With r²SCAN+rVV10, we obtain for the reaction Mg-O-H* + SiMe3(NMe2) → Mg-O-SiMe3* + HNMe2 (next cycle's ligand exchange; following O-H* + MgCp2 → O-Mg(C5H5)* + CpH and then O-Mg(C5H5)* + H2O → O-Mg(OH)* + CpH; the grafted Mg is bonded to two O and one OH of the surface) on α-cristobalite SiO2(101) with 4.9 single silanols per nm² (1.63 nm² cell) (remark: this method missed its lab check on barriers; a higher saddle may lie on the way; the reference surface relaxed to a lower form; the saddle covers only part of the step; the starting fragment isn't quite the equation's) an E_a (from the adsorbed state) of 0.57 eV and an E_TS relative to the separated reactants of -0.48 eV.